Calculations on H at the (11-24)[1-100] symmetric tilt grain boundary in hcp Ru (one solute atom per 0.65 nm²) with r2SCAN meta-GGA (remark: this method missed its lab check) yield an E_seg,min (from a bulk Ru interstitial site, negative if bound) of -0.40 eV.